At the r²SCAN level, Tb₂BeAl₂B₇ [Amm2] shows a ρ_ph(300 K) along the best-conducting direction (r2SCAN) of 5.92 μΩ·cm, a ρ_max/ρ_min over crystal directions in r2SCAN of 5.54, a phonon-limited resistivity at 77 K from the Ziman formula (r2SCAN) of 0.74 μΩ·cm, a relative temperature coefficient of the electron-phonon resistivity, d(ln ρ)/dT, at room temperature of 0.533 % per K, an electron transport lifetime τ_tr at room temperature (Drude model, r2SCAN) of 20.4 fs and an unscreened plasma frequency ω_p from the r²SCAN functional of 4.44 eV.

At the isotropic Eliashberg theory in r2SCAN level, Dy₅AsSe₅ [C2/m] shows an isotropic Eliashberg T_c (r2SCAN) of 0.0 K.

At the r2SCAN+rVV10 level, NF₃·HF [P-1] shows an average volume per atom of 12.0 Å3/atom.

According to r2SCAN+rVV10, Tm₂TeS₂ [Immm] has an average volume per atom of 28.3 Å3/atom.

According to HSE06, HoTa₃O₆ [P6₃22] (temperature: 300) has a lattice thermal conductivity along the most conductive direction at room temperature from the Boltzmann transport equation with HSE06 of 37.93 W m⁻¹ K⁻¹, a directionally averaged lattice thermal conductivity κ_L of the isotopically pure crystal at room temperature from the HSE06 phonon BTE of 28.31 W m⁻¹ K⁻¹, a HSE06-BTE ratio of four-phonon to total scattering for heat-conducting modes at room temperature of 4.6 %, a mean free path above which phonons carry half of the heat at room temperature (Boltzmann transport, HSE06) of 65.2 nm, a κ_L along a at room temperature (HSE06, BTE) of 37.93 W m⁻¹ K⁻¹ and a HSE06 phonon thermal conductivity in the b direction at room temperature from Boltzmann transport theory of 37.93 W m⁻¹ K⁻¹.

According to HSE06, CeHf₇O₁₆ [P1] has a bandgap calculated with spin–orbit coupling (SOC) of 3.56 eV.

According to HSE06, Cs₃Mo₂N₅ [R-3c] has a magnetic moment of 0.00 Bohr magnetons per atom.

According to HSE06, Ge₅As₄P₂₅ [C2] has a calculated band gap E_g of 0.85 eV.

According to r²SCAN, Cr₄TiMoN₆ [Pmmn] has an elastic shear modulus of 197 GPa and a tensile modulus of 482 GPa.

At the r²SCAN level, CaAg₂O₄ [I4₁/a] shows an enthalpy of formation of -1.11 eV atom⁻¹.

At the r2SCAN+DMFT at 600 K with a fixed double counting, paramagnetic, with an assumed rate for phonons level, ErFeC [P4₂/mmc] shows a ρ_DMFT(600 K) of 108 μΩ·cm.

According to Boltzmann equation in r2SCAN+rVV10, smithite (AgAsS₂) (temperature: 300) has an average frequency-normalised phonon broadening at room temperature from r2SCAN including dispersion interactions of 11.1 %.

According to Boltzmann equation in r2SCAN+U, with Co's mass set to 27, KNi2CoO6 [Cmcm] (temperature: 300, mass of: Co, mass: 27.0) has a coherence fraction κ_C/κ_L at room temperature (r2SCAN+U, BTE, one element's mass changed) of 1.05 %, a relative contribution of four-phonon processes to the scattering of heat-carrying modes at room temperature, from the r²SCAN+U Boltzmann transport equation with the atomic mass of one element modified of 9.8 %, a κ-weighted median phonon MFP at room temperature with mass substitution on one element (Boltzmann transport, r2SCAN with Hubbard U) of 38.7 nm, a r²SCAN+U phonon BTE thermal conductivity in the a direction at room temperature with a modified mass for one atomic species of 37.22 W m⁻¹ K⁻¹, a b-axis κ_L at room temperature (r2SCAN+U, phonon BTE, one element's mass altered) of 42.53 W m⁻¹ K⁻¹ and a c-axis lattice thermal conductivity at room temperature from the Boltzmann transport equation in r2SCAN+U with the atomic mass of one element modified of 2.04 W m⁻¹ K⁻¹.

According to r²SCAN, ordered Sn₀.₅Ge₀.₅Te [R3m] has a BTE-calculated LTC along the a axis at room temperature using r2SCAN of 1.50 W m⁻¹ K⁻¹, a phonon thermal conductivity along b at room temperature from r²SCAN Boltzmann transport calculations of 1.50 W m⁻¹ K⁻¹, a κ_L along c at room temperature (r2SCAN-BTE) of 0.86 W m⁻¹ K⁻¹, a Λ at κ_cum/κ_L = 0.5 (r2SCAN phonon BTE, 300 K) of 12.0 nm, an isotopically pure average lattice thermal conductivity at room temperature (r2SCAN, BTE) of 1.29 W m⁻¹ K⁻¹ and a four-phonon contribution to the total scattering rate of heat-carrying phonons at room temperature (BTE, r2SCAN) of 13.5 %.

At the HSE06 level, Sr₂Mg₂Sb₃ [C2/m] shows a calculated band gap E_g of 0.78 eV.

At the r²SCAN level, the (110) facet of CoZn [C222₁] shows a surface energy per unit area of 1.72 J/m².

At the r²SCAN level, the (100) facet of InAlO₃ [Pnma] shows a surface energy per unit area of 0.67 J/m².

According to r²SCAN, Ti3Co2Cu2Sb4 [R3m] has an enthalpy of formation of -0.44 eV atom⁻¹.

At the HSE06 with spin-orbit coupling where it matters, over all directions level, HgGa₂Si₆Se₂ [R-3m] shows a m_e* of 0.43 m0.

According to Boltzmann equation in r2SCAN, LaFe₃IrSb₁₂ [R-3] (temperature: 300) has an orientationally averaged κ_lat at room temperature from r2SCAN of 3.27 W m⁻¹ K⁻¹, a κ_lat along the lowest-conductivity axis (T = 300 K, BTE, r²SCAN) of 3.22 W m⁻¹ K⁻¹, a lattice thermal conductivity anisotropy ratio κ_max/κ_min at room temperature (BTE, r2SCAN) of 1.05, a ⟨Γ/ω⟩ (phonon BTE, r2SCAN, 300 K) of 0.90 % and a fractional contribution of intermode tunnelling to κ_ph at room temperature from the phonon Boltzmann equation in r2SCAN of 5.00 %.

At the r2SCAN+rVV10 level, the (0001) facet of ZrPt₃ [R-3m] shows a work function of 5.05 eV.

According to r²SCAN, the (001) facet of Sc₄AsSe₃ [I4/mmm] has a surface energy per unit area of 0.56 J/m².

According to a thermal average over PBEsol's bands (fitted to HSE06's), In3GaO6 [R-3] has an electron conductivity effective mass (HSE06) of 0.237 m0.

According to r2SCAN+D4, PtSiS [P2₁3] has an enthalpy of formation of -0.81 eV atom⁻¹.

According to r²SCAN, the (101) surface of Sr2Fe2O5 [Ima2] (remark: may be polar) has a surface energy per unit area of 1.22 J/m².

At the PBEsol level, the (11-20) surface of Zn2SiO4 [R-3] shows a surface energy per unit area of 1.01 J/m².

At the r²SCAN level, AlHO [Cmmm] shows an average volume per atom of 8.6 Å3/atom.

According to r2SCAN, Reuss's bound at 300 K, AlSbO4 [I41md] has a Reuss bulk modulus K_R at room temperature (r2SCAN) of 210.4 GPa.

At the r2SCAN+rVV10 level, Cs₃InBi₂ [Ibam] shows an enthalpy of formation of -0.54 eV atom⁻¹.

According to r²SCAN, Cs₂WO₄ [C2/m] has a theoretical density of 5.21 g/cm^3, a decomposition energy ΔE_d (compound minus competing phases) of -138 meV per atom and an E_coh of 5.33 eV atom⁻¹.

In experiments on SbAs (allemontite, R-3m), the density is 6 g/cm³. According to r²SCAN, SbAs [P6₃mc] has a theoretical density of 5.45 g/cm^3, a decomposition energy ΔE_d (compound minus competing phases) of 6 meV per atom, an E_coh of 2.70 eV atom⁻¹ and a density of states at the Fermi energy of 0.13 per eV per atom.

At the r²SCAN level, Hf₃Be₂Ge₂ [Immm] shows a K_0 of 145 GPa.